Crystal & Space group & System & Functional & Result \\
\hline
Nb$_{7}$HfC$_{2}$N$_{6}$ & Pmm2 & - & DFT-PBE & DOS within ~0.4 eV of E$_{F}$ 0.441 states/eV per atom \\
ordered Zr$_{0.5}$Hf$_{0.5}$H & Pmm2 & - & DFT-PBEsol & DOS within ~0.4 eV of E$_{F}$ 0.518 states/eV per atom \\
Zr$_{6}$HfCN$_{6}$ & Cm & -1.5% equibiaxial strain in (100) & DFT (LDA) & DOS within ~0.4 eV of E$_{F}$ 0.290 states/eV per atom; half-trace of the in-plane stress tensor (compression negative) -9.786 GPa \\
TiVHfN$_{3}$ & P$\bar{3}$m1 & ordered, space group P$\bar{3}$m1, 0% unlike pairs & DFT-PBE & DOS within ~0.4 eV of E$_{F}$ 0.508 states/eV per atom \\